Computed values

Ba2Mn2As2O in C2/m; r2SCAN; c_V(298 K) 0.298 kJ/(kg K)
AlCrO6Rh in P4_2nm, at 300 kelvin; r2SCAN; frequency at which the normalised accumulated lattice thermal conductivity for 100 nm crystallites reaches 50% 129 cm-1; frequency at which the normalised accumulated lattice thermal conductivity for 100 nm crystallites reaches 90% 290 cm-1
tetragonal arsenic anhydride; r2SCAN; dominant Raman mode frequency 563 cm-1; percentage of the total Raman spectral area in the strongest line 33; Raman efficiency of the strongest peak 210 ×10⁻⁹ per cm per sr; Raman efficiency (total) 650 ×10⁻⁹ per cm per sr; average ion-clamped dielectric constant 3.37
B2MgO6Pt in R-3, at 600 kelvin; r2SCAN; median group velocity of heat-carrying phonons along the direction of lowest thermal conductivity 2.0 km s⁻¹; median τ_ph (heat carriers, lowest-κ direction) 9.4 ps
AgBaS3Tb in C2/m; r2SCAN+rVV10; enthalpy of formation -1.9 eV atom⁻¹
Al11GeZr4 in Pmmm; r2SCAN; Eliashberg coupling constant λ 0.29; Σλ_ν/λ for the three lowest phonon branches (ν = 1–3) 12 %; T_c 0.00 K; T_c^aniso 0.00 K; γ (with electron-phonon mass enhancement) 15 mJ/(K² mol of formula units); density of states at the Fermi level for both spins 0.30 per eV per atom
As2Fe2K2O9 in Pnma; r2SCAN+U and HSE06; static dielectric constant 11
Ag2BaS2Se2Si in C2; r2SCAN and r2SCAN+rVV10; ω_LO,max 534 cm-1